## amorphous InGaZn<sub>4</sub>O<sub>7</sub> capped with amorphous HfO<sub>2</sub>, Hf atom (bonded to 6 O at 1.92 to 2.41 Å; 2.5 Å from the defect's centre; 0.6 Å into the amorphous HfO2 from the interface) at an O vacancy with added NH (charge +6; 1.6 Å into the amorphous InGaZn4O7 from the interface) in a stack
HSE06 ΔSCF results
remark: atoms' shifts narrowly missed their lab check; one small model of the interface; includes a wider rearrangement of the stack; an unsure alignment; atoms move off their sites; the passivant doesn't stay bonded at the defect; the frozen core made Hf's shifts 21% too large in test molecules
change in the same atom's Hf 4f binding energy on introducing the defect: 0.45 eV

## HfO2/SiO2 on Si(001), Hf atom (bonded to 7 O at 2.01 to 2.39 Å; 2.3 Å from the defect's centre; 2.0 Å into the amorphous HfO2 from the SiO2/HfO2 interface nearest the channel's upper face) at an O vacancy (charge +2; 3.5 Å into the amorphous HfO2 from the SiO2/HfO2 interface nearest the channel's upper face) in a stack
r²SCAN ΔSCF on HSE06 geometries results
remark: atoms' shifts narrowly missed their lab check; one small model of the interface; atoms move off their sites; the defect has rebonded away from its first site; without the defect, a final state kept from drawing electrons into an empty level; a final state kept from drawing electrons into an empty level; the frozen core made Hf's shifts 21% too large in test molecules
change in the same atom's Hf 4f binding energy on introducing the defect: 0.93 eV